Crystal; Theory; Remark; Energy released on binding the free atom at its most stable site [eV]; Energy relative to ½ H₂, at its deepest site [eV]; Energy relative to an adatom on the pristine sheet, at its deepest site [eV]
one H atom on free-standing graphene with a trivacancy; r2SCAN+rVV10; barely checked against measurements; 4.92; -2.59; -4.07